First-principles data

Q: What does rev-vdW-DF2 give for MeCp adsorbed on Ir(111) precovered with 5.6 CO per nm² (1.61 nm² cell)?
A: The shortest C–Ir bond length between adsorbate and surface is 2.15 Å and the longest C-C bond length in the adsorbate is 1.50 Å.